First-principles data

Crystal & Symmetry & System & expt. & Functional & Remark & Result \\
\hline
Hg$_2$Cd$_2$GeS$_6$ & No. 9 & temperature: 300 & - & HSE06 & - & κ$_L$ along the highest-κ$_L$ direction (BTE, HSE06, 300 K) 1.05 W/m-K; Tr(κ$_L$)/3 of the isotope-pure crystal at room temperature from the phonon Boltzmann equation with HSE06 0.89 W/m-K; four-phonon scattering fraction for heat-carrying phonons at room temperature (BTE, HSE06) 21.0 %; HSE06 BTE mean free path Λ$_{50}$ at 50% thermal conductivity accumulation at room temperature 72.4 nm; lattice thermal conductivity κ$_a$ at room temperature (Boltzmann transport, HSE06 hybrid functional) 0.93 W/m-K; HSE06-BTE κ$_l$ ∥ b at room temperature 0.68 W/m-K \\
Rb4LiSn8TeI3Br8Cl8 & P1 & - & - & HSEsol & - & mean atomic volume 34.0 Å³/atom \\
WO3 & I41md & - & WO3 (P21/c): electronic permittivity = 5 (300 K) & r2SCAN+U & - & electronic contribution to the dielectric constant 4.27; lowest optic-mode frequency ω$_{opt}$,min -29 cm^-1; highest Γ-point phonon frequency including LO–TO splitting 1004 cm^-1; largest principal refractive index 2.10; largest principal Born effective charge of W 12.29 e \\
Rb$_2$HfO$_3$ & No. 36 & - & - & r2SCAN0, of the electrons alone, at long wavelengths & - & optical birefringence 0.008; optical index n 1.572 \\
SnTa$_2$MoSe$_3$S$_3$ & No. 173 & - & - & HSE06 & - & calculated band-gap energy 1.14 eV \\
GaAl3P4 & P-43m & - & - & HSE06 & - & calculated direct gap E$_g$^dir 2.31 eV; mass density 2.78 g/cm³; energy above the convex hull of competing phases 3 meV atom⁻¹ \\
Na$_3$PrN & No. 129 & - & - & r2SCAN & - & mean atomic volume 29.1 Å³/atom \\
Mg$_6$GeSb & No. 129 & (115) face & - & r2SCAN & - & surface energy γ 0.67 J/m^2 \\
Ba2CrNbO6 & Fm-3m & - & - & a learned potential, quasi-harmonic to first order, on a structure that the potential relaxed and DFT didn't & - & axial thermal expansivity (1/c)(dc/dT) at room temperature from an ML potential 7.8 ×10⁻⁶ K⁻¹ \\
Ag$_2$AlBO$_4$ & No. 82 & - & - & perturbation theory (r2SCAN) & - & clamped-ion permittivity ε$_∞$ used for AMSET transport calculations 4.2 \\
CuB3SeS3 & C2/m, #12 & - & - & r2SCAN & without LO-TO splitting & highest-frequency Γ mode without LO–TO splitting 976 cm^-1 \\
AgHg$_2$InS$_4$ & No. 121 & - & - & r2SCAN & - & mean atomic volume 25.3 Å³/atom \\